Simulation summary

When the reaction Mo(CO)6 → Mo(CO)5* + CO* on Co(0001) with 1 ML of H in fcc hollow sites (0.84 nm² periodic slab model) is calculated with r²SCAN+rVV10, the Mo–C separation at the saddle point for the bond that breaks is 2.22 Å, the lower limit of the transition-state imaginary frequency is 114 cm^-1 and the zero-point energy difference between the transition state and the separated reactants is 0.02 eV.